PBEsol predicts that the ordered Si1.5Ge0.5C(100) surface (Imm2, no. 44) (6.4-Å-thick slab) has an ionization potential of 5.15 eV.